DFT results

Task: estimate the r²SCAN molecular dynamics result for the As primary knock-on atom (PKA) in AlAs (aluminum arsenide) (space group F$\bar{4}$3m, No. 216) (E$_{PKA}$ = 32.6 eV, one run, T = 0 K, 144 atoms, CN = 4 (Al), initial velocity ≈3° off [110] and 33° off the PKA→bonded neighbor vector, impact parameter b = 0.2 Å to As 4.0 Å ahead).
Answer: t(E$_{pot}$,max) 190.7 fs, PKA displacement at the potential energy maximum 4.97 Å, minimum Al–Al distance reached in the cell 1.98 Å, minimum Al–As distance reached in the cell 1.79 Å and minimum As–As distance reached in the cell 1.72 Å

Q: What does r²SCAN molecular dynamics give for the S primary knock-on atom (PKA) in MoS$_2$ (molybdenum disulphide) (2H stacking, PKA with 3 bonded Mo, 150-atom cell, 0 K, lattice from r2SCAN+rVV10, launched along [0.7 0.3 -1 0.48] (31° from a bonded neighbour), path 0.8 Å from the S atom 4.4 Å in front, one trajectory with 51.4 eV recoil energy)?
A: The t(E$_{pot}$,max) is 75.7 fs, the PKA displacement at the potential energy maximum is 6.03 Å, the minimum Mo–Mo distance reached in the cell is 2.15 Å, the minimum Mo–S distance reached in the cell is 1.52 Å and the minimum S–S distance reached in the cell is 1.63 Å.

Q: What does r²SCAN molecular dynamics give for the O primary knock-on atom (PKA) in HfO$_2$ (hafnia) (monoclinic baddeleyite, a < b < c, β = 99°, PKA site CN = 3 (Hf), N = 192 atoms, T = 0 K, recoil angle ≈ 3° to [001] and 69° to a bonded neighbor's direction, O atom 2.6 Å ahead at impact parameter 1.0 Å, E$_{PKA}$ = 24.8 eV, one MD run) (remark: may be off, as a trajectory didn't conserve energy well)?
A: The t(E$_{pot}$,max) is 51.3 fs, the PKA displacement at the potential energy maximum is 4.46 Å, the minimum Hf–Hf distance reached in the cell is 2.88 Å, the minimum Hf–O distance reached in the cell is 1.54 Å and the minimum O–O distance reached in the cell is 1.28 Å.